{"compound": "As₂Se", "space_group": "C2/m", "method": "rev-vdW-DF2", "density [g/cm³]": 5.36, "energy above competing phases [meV/atom]": 82, "states at Fermi level [per eV per atom]": 0.04}
{"compound": "TaPdPt₂", "space_group": "I4/mmm", "method": "PBEsol", "logarithmic mean energy of the phonons that couple, with spin-orbit coupling [meV]": 15.3, "product of λ and the phonons' mean square energy, with spin-orbit coupling [meV²]": 50}
{"compound": "DyCuAl₃", "space_group": "I4mm", "method": "r²SCAN", "bulk modulus [GPa]": 96}
{"compound": "Ca2PtAg", "space_group": "Fm-3m", "method": "r2SCAN+rVV10", "bulk modulus [GPa]": 61}